DFT results

* YbLaH<sub>2</sub>O<sub>4</sub> (Pm, No. 6), -2.4% biaxial strain in the (100) plane: TASK (remark: 4f levels left out) 50th-percentile optical transition energy 11.97 eV
* Pb<sub>4</sub>GeS<sub>5</sub> (I4, No. 79): r²SCAN+rVV10 50th-percentile optical transition energy 3.176 eV
* ordered Mg<sub>0.125</sub>Zn<sub>0.875</sub>S<sub>0.875</sub>Se<sub>0.125</sub> (P3m1, No. 156), on the lattice of CdZn7S7Se: r2SCAN 50th-percentile optical transition energy 6.734 eV
* Ti<sub>3</sub>Si<sub>4</sub>C<sub>7</sub> (R3m, No. 160), at 4.5 GPa: BEEF-vdW 50th-percentile optical transition energy 3.777 eV
* Ga<sub>2</sub>ZnS<sub>2</sub>TeSe (P1, No. 1), -0.8% uniaxial strain along [001]: PBEsol 50th-percentile optical transition energy 4.790 eV, energy relative to the unstrained structure 0.409 meV per atom, uniaxial stress (tension positive) -0.620 GPa
* InB3N2P2 (Pmm2), -1.5% biaxial strain in the (010) plane: mBJ 50th-percentile optical transition energy 2.598 eV
* InSeCl (Pmmn): r²SCAN+D3(BJ) 50th-percentile optical transition energy 5.588 eV
* AlCoNbLi (F-43m, No. 216), -1.6% uniaxial strain along [110]: r2SCAN 50th-percentile optical transition energy 2.344 eV, energy relative to the unstrained structure 2.578 meV per atom, uniaxial stress (tension positive) -4.235 GPa